Simulation summary

At the ωB97M-V//r2SCAN+rVV10 level, the reaction O-H* + MoO2Cl2 → O-MoO2Cl* + HCl at a full inhibitor layer of hexamethyldisilazane (bound by SiMe3(NHSiMe3) + H* → SiC3H9* + SiC3H11N; 2.7 per nm²) on amorphous Al₂O₃ film surface with an areal OH density of 7.2/nm² (A = 1.11 nm² per cell) (remark: not checked against measurements; from a constrained structure, not a true saddle; one patch of a glass that a learned potential made; the products lie above the transition state; the slab has a lower form) shows a transition-state energy (relative to the separated reactants) of 0.02 eV. At the HSE06 level, a substitutional Nb atom (Nb_Si) in c-Si (defect charge +1, Nb relaxes away from the ideal site) (remark: from a small supercell, whose images affect the defect strongly) shows a distance from Nb to Si (the 3 nearest Si among the neighbors of Nb and of its starting site) of 2.45 Å, a stretching force constant between Nb and Si (the 3 nearest Si among the neighbors of Nb and of its starting site) of 10.4 eV/Å², a distance from Nb to Si (the 4th nearest Si among the neighbors of Nb and of its starting site) of 2.80 Å, a stretching force constant between Nb and Si (the 4th nearest Si among the neighbors of Nb and of its starting site) of 2.9 eV/Å², a distance from Nb to Si (the 5th to 7th nearest Si among the neighbors of Nb and of its starting site) of 3.12 Å and a stretching force constant between Nb and Si (the 5th to 7th nearest Si among the neighbors of Nb and of its starting site) of 0.6 eV/Å². According to PBE0-D3(BJ)/SMD//B3LYP-D4, the cleavage of the silicon–chlorine bond by aqueous F⁻ on a halogen-etched silicon surface modeled as a Si(SiH₃)₃–Cl cluster (microsolvated by 2 extra waters, 1 mol/L etchant, associative route) (remark: this method missed its lab check; no saddle was found, so a constrained structure stands in for it) has a Gibbs energy of the second transition state relative to the separated reactants (Si-Cl breaks, 25 °C) of 15.2 kJ/mol. According to HSE06, Pca2₁ HfO₂ with 12.5% Fe on cation sites, compensated by vacancies on 3.12% of O sites (zero pressure, one Hf₂₈Fe₄O₆₂ SQS) (remark: not checked against measurements) has a Hill bulk modulus of 183 GPa and a Hill shear modulus of 90 GPa. According to rev-vdW-DF2, I2 adsorbate on NiSi₂(111), Si-terminated has a zero-point energy change on adsorption of 0.01 eV, a net Bader charge on the adsorbate of -0.28 e, a work function change on adsorption (one adsorbate per 1.15 nm²) of 0.81 eV and a highest harmonic wavenumber of the adsorbate of 129 cm-1. At the harmonic transition-state theory on RPBE//rev-vdW-DF2 level, SiBr₂N(CH₃)₂* dissociation to N(CH₃)₂* and SiBr₂* on the Si termination of ZrSi₂(021) (c < a < b setting) shows a log10 of the forward rate constant in s⁻¹ (200 °C) of 6.0, a log10 of the forward rate constant in s⁻¹ (300 °C) of 7.1, a log10 of the forward rate constant in s⁻¹ (400 °C) of 7.9 and a log10 of the backward rate constant in s⁻¹ (300 °C, per site at unit coverages) of 3.3. At the r2SCAN+rVV10 level, Cs single atom + 2 V_S2 (adjacent columns) in free-standing 1H-WS₂ monolayer (at the top of the penetration barrier) shows a deformation energy of the sheet of 3.70 eV. According to RPBE//r2SCAN+rVV10, NH₂/NH₃-terminated AlN(0001) (3:1, one ligand on every top Al) after NH₂-to-Cl exchange at 3.0 sites/nm² (surface area of 1.00 nm² per cell) (remark: the polar slab has an unscreened field) has a shift of the vacuum level from the unmodified surface (against the potential deep in the slab) of 0.93 eV. According to r²SCAN, wurtzite GaN doped with 41.7% Sc on the cation sites ((0001) layer biaxially strained by +2%, one Ga₂₈Sc₂₀N₄₈ quasirandom cell, no configurational averaging) (remark: not checked against measurements) has a longitudinal sound speed along c at open circuit of 6.61 km/s. At the r2SCAN+rVV10//rev-vdW-DF2 level, the reaction cyclo[CCCH2CH2CHCHCH2CH]* + O* → cyclo[CCCH2CH2CCHCH2CH]* + OH* on Rh(211) (remark: not checked against measurements; the slab's lower magnetic state isn't used) shows a reaction energy (each species adsorbed separately) of 0.15 eV. At the rev-vdW-DF2 level, breakdown of CH₃C already adsorbed on Al/Ni-terminated NiAl(110) into CH₃* and adsorbed C (remark: this method missed its lab check) shows an activation barrier from the adsorbed reactant of 1.44 eV. At the r²SCAN level, Sn on Hf's site next to Sn on Hf's site in monoclinic HfO2 in P21/c (charge 0) (remark: such values missed their lab check) shows an initial-state O 1s binding-energy shift from the perfect crystal (one atom 1.2 Å from the defect's centre) of 0.18 eV, an initial-state O 1s binding-energy shift from the perfect crystal (one atom 1.5 Å from the defect's centre) of -0.11 eV, an initial-state O 1s binding-energy shift from the perfect crystal (one atom 2.5 Å from the defect's centre) of 0.08 eV, an initial-state O 1s binding-energy shift from the perfect crystal (one atom 2.6 Å from the defect's centre) of 0.24 eV, an initial-state O 1s binding-energy shift from the perfect crystal (mean over 2 atoms 2.8 Å from the defect's centre) of 0.09 eV and an initial-state O 1s binding-energy shift from the perfect crystal (mean over 2 atoms 3.1 Å from the defect's centre) of 0.11 eV. According to HSE06 ΔSCF on r2SCAN geometries, a Zn atom (neighbours O at 1.91, 1.92 and 1.95 Å; H at 1.66 Å; nearest metal Zn at 2.81 Å; 1.66 Å from the defect) at an O vacancy holding two H (charge 0; as two H on metals; the missing O was bonded to 2 Ga and 1 Zn; nearest metals Ga at 1.8 Å, Zn at 2.0 Å, Zn at 2.5 Å, Zn at 2.6 Å and Zn at 3.5 Å) in amorphous ternary oxide containing gallium and zinc in a mole ratio of 1 to 2 (remark: not checked against measurements; a learned potential made the glass; includes a lasting rearrangement of the glass) has a core-level Zn 2p binding-energy shift (relative to its element's mean in the defect-free film) of -0.34 eV. At the ωB97M-V//ωB97X-D3(BJ) level, the gas-phase protolysis RhCl3 + HI → RhCl2I + HCl (remark: this method missed its lab check on activation energies; a ground state's spin is unsure) shows an activation enthalpy at 298 K (from separated reactants, singlet path) of -39.4 kJ/mol. At the r2SCAN ΔSCF on HSE06 geometries level, an O atom (bonded to 3 Zr at 2.07 to 2.21 Å; 5.8 Å into the amorphous ZrO2 from the interface) in a stack of amorphous ZrO2 on amorphous Al2O3 (remark: atoms' shifts narrowly missed their lab check; one small model of the interface) shows a core-level O 1s binding-energy shift (relative to the mean line inside the amorphous ZrO2) of -0.05 eV. At the ωB97X-D3(BJ) level, gaseous GeCpCl3 (name: trichloro(cyclopentadienyl)germane) shows a Hirshfeld charge on the Ge atom of 0.42 e, a Hirshfeld charge on the cyclopentadienyl ligand of -0.01 e, a least positive Hirshfeld charge on one Cl atom of -0.14 e and a most positive Hirshfeld charge on one Cl atom of -0.13 e.